Simulation summary

ZnSrOTe (P63mc, #186) by vdW-DF2 => formation energy -1.83 eV per atom
YHfZr2N (yttrium hafnium zirconium nitride) (P4/mmm, #123) by DFT (PBEsol) => formation energy -0.66 eV per atom
In4N3Sb (R3m) by r2SCAN meta-GGA => lowest optical phonon at the zone centre (negative if imaginary) 25.63 cm⁻¹
ordered Sc0.2In0.6Ga0.2N (R3m, #160) by r²SCAN+rVV10 => formation energy -0.56 eV per atom